Calculated properties

The V_Zr^{0} defect (8-fold site) in hexagonal Zr-In compound Zr5In3 [P63/mcm] (supercell size: 32 atoms, chemical potential limit: Zr-rich) was studied in r2SCAN, where its defect formation energy equals 2.5 eV.
The Ga_Sb^{0} defect in tetragonal GaB4P4Sb [I-4] (40-atom host supercell, chemical potentials taken from the elemental phases) was studied in HSE06 (remark: doubtful: it includes the strain energy of another functional's geometry), where its defect formation energy equals 2.3 eV.
Within HSE06, the V_Te^{0} defect (site 1 of 3) in rhombohedral tin bismuth telluride (Sn4BiTe5) [R-3m] (30-atom host supercell, chemical potentials taken from the elemental phases) (remark: doubtful: it includes the strain energy of another functional's geometry) is found to have a defect formation energy of 1.1 eV.
Within r2SCAN+rVV10, the O_i^{0} defect in tetragonal Zr-Pd-Zn compound ZrPd6Zn [P4/mmm] (32-atom host supercell, chemical potentials taken from the elemental phases) is found to have a defect formation energy of -0.9 eV.
Within r2SCAN+D3(BJ)+SOC, the Ga_V^{0} defect in trigonal vanadium molybdenum gallium carbide (VMo3Ga2C2) [P3m1] (32-atom host supercell, chemical potentials taken from the elemental phases) is found to have a defect formation energy of 2.9 eV.
The O_i^{0} defect in monoclinic ordered LaTe0.5Se0.25S0.25 [P2/m] (32-atom host supercell, chemical potentials taken from the elemental phases) was studied in HSE06 (remark: doubtful: it includes the strain energy of another functional's geometry), where its defect formation energy equals -4.3 eV.
A neutral Li vacancy in LiGaI4 [I-4] (48-atom cell, from the pure elements) was studied in r2SCAN, where its defect formation energy equals 3.7 eV.
Within r2SCAN, the V_Y^{0} defect in rhombohedral lanthanum yttrium sulfide (La5Y3S8) [R-3m] (32-atom host supercell, chemical potentials taken from the elemental phases) is found to have a defect formation energy of 2.0 eV.
The H_i^{0} defect in tetragonal Ca-Sc-Pd compound CaSc2Pd2 [P4/mbm] (30-atom host supercell, chemical potentials taken from the elemental phases) was studied in MACE-MPA-0 (machine-learned potential), where its defect formation energy equals -0.8 eV.
Within HSE06+D3(BJ), a neutral Ge vacancy (site 1 of 2) in GeNO2 [Pm] (32-atom cell, from the pure elements) (remark: doubtful: it includes the strain energy of another functional's geometry) is found to have a defect formation energy of 12.5 eV.
Within PBEsol, the V_As^{0} defect in monoclinic BiY4AsTe2 [P2/m] (32-atom host supercell, chemical potentials taken from the elemental phases) is found to have a defect formation energy of 4.2 eV.
The La_Rh^{0} defect in tetragonal La-Rh compound La4Rh [I41/amd] (supercell size: 30 atoms, chemical potential limit: Rh-rich) was studied in PBEsol, where its defect formation energy equals 3.3 eV.
A neutral F vacancy (2-fold site) in PdHF6 [C2/m] (32-atom cell, from the pure elements) was studied in PET-MAD-S 1.6 (machine-learned potential) (remark: doubtful: it includes the strain energy of another functional's geometry), where its defect formation energy equals 2.3 eV.
The V_Fe^{0} defect in tetragonal Ru-Fe-Al compound Ru2FeAl [P4/mmm] (32-atom host supercell, chemical potentials taken from the elemental phases) was studied in PET-OMat-S (machine-learned potential), where its defect formation energy equals 2.2 eV.
Within PBEsol, the O_i^{0} defect in orthorhombic ruthenium silver oxide (RuAgO3) [Pmmm] (30-atom host supercell, chemical potentials taken from the elemental phases) is found to have a defect formation energy of 1.3 eV.
The V_In^{0} defect (6-fold site) in monoclinic gold indium antimonide (Au4In2Sb) [P21/m] (28-atom host supercell, chemical potentials taken from the elemental phases) was studied in r2SCAN, where its defect formation energy equals 0.8 eV.